Calculated properties

* near-surface diffusion of F away from the bulk in Si/Ti-terminated TiSi(210), axes b < c < a, 1.0 F atoms/nm², from its most stable site up to 2.15 Å deep to that on the surface: BEEF-vdW + harmonic transition-state theory on rescaled rev-vdW-DF2 geometries and vibrations (remark: not checked against measurements; a host atom moved far off its site) decimal logarithm of the rate constant k in reciprocal seconds at 200 °C 8.7, decimal logarithm of the rate constant k in reciprocal seconds at 300 °C 9.4, decimal logarithm of the rate constant k in reciprocal seconds at 400 °C 9.9